When monoclinic C3 La4 Se3 Y2 (No. 12) is calculated with vdW-DF3-opt1 (remark: doubtful: the cell and its end members may not have kept one structure), the mixing energy relative to Y2CSe and La2CSe in the R-3m structure is 27.58 meV per atom.